compound, case, method, remark, result
amorphous SiOₓ with x = 1.5 (modelled as Si44O66), "reaction Si-Si + HCl → Si-Cl + H-Si of one molecule with one Si-Si bond, at one 2.42 Å bond picked for a low product, with the attacked Si bonded to 2 O and 2 Si, and the leaving Si to 2 O and 2 Si at angles of 102°, 111° and 117° to the bond, with the molecule beside it, before it reacts", r2SCAN+rVV10, the glass is a bond-switching model, Si(attacked)–Si(leaving) distance 2.42 Å; distance from the molecule-derived Cl to the attacked Si site 6.09 Å; distance d(Cl–H) between the molecule's Cl and the H being transferred 1.31 Å; distance between the leaving-group silicon and the transferring hydrogen 6.29 Å
amorphous SiOₓ with x = 1.75 (modelled as Si40O70), "reaction Si-Si + HBr → Si-Br + H-Si of one molecule with one Si-Si bond, at one 2.35 Å bond picked as typical, with the attacked Si bonded to 3 O and 1 Si, and the leaving Si to 3 O and 1 Si at angles of 106°, 109° and 117° to the bond, with the molecule beside it, before it reacts", r2SCAN+rVV10, the glass is a bond-switching model, Si(attacked)–Si(leaving) distance 2.34 Å; distance from the molecule-derived Br to the attacked Si site 3.88 Å; distance d(Br–H) between the molecule's Br and the H being transferred 1.43 Å; distance between the leaving-group silicon and the transferring hydrogen 4.51 Å